Calculated properties

zincblende Si0.5Ge0.5 (F-43m), P–P complex (P_Si–P_Ge), an ordered alloy, charge +1, C3v symmetry, atom: the defect's P nearest to Si, with 3 Si and 1 P as neighbours
functional: DFT-r2SCAN
on-site force constant (stiffest axis, with all other atoms held): 12.6 eV/Å²
on-site force constant (middle axis, with all other atoms held): 12.6 eV/Å²
on-site force constant (softest axis, with all other atoms held): 5.69 eV/Å²

diamond-cubic Ge (Fd-3m), C on Ge's site next to Ga on Ge's site, at the measured lattice, charge -1, C3v symmetry, atom: the defect's C, with 3 Ge and 1 Ga as neighbours
functional: DFT-r2SCAN
on-site force constant (stiffest axis, with all other atoms held): 11.3 eV/Å²
on-site force constant (middle axis, with all other atoms held): 11.3 eV/Å²
on-site force constant (softest axis, with all other atoms held): 11.3 eV/Å²